First-principles data

| Crystal | Case | Method | Shortest interfacial Ti-Cu bond, adsorbate Ti to substrate Cu [Å] | Shortest interfacial O-Cu bond, adsorbate O to substrate Cu [Å] | Largest Ti-O bond length change upon adsorption [Å] | Largest C-O bond length change upon adsorption [Å] |
|---|---|---|---|---|---|---|
| Ti(OMe)4 adsorbed on bare Cu(111) | coverage 1.14 per nm², intact | r²SCAN+rVV10 | 3.17 | 2.11 | 0.060 | 0.019 |